Computed values

diamond cubic Si (#227), Ga–vacancy pair; HSE06 hybrid DFT; E_bind (energy cost of separating the pair) for p-type limit, E_F = E_v 1.61 eV; E_bind (energy cost of separating the pair) for E_F = E_v + E_g/2 1.03 eV; E_bind (energy cost of separating the pair) for neutral defects 1.60 eV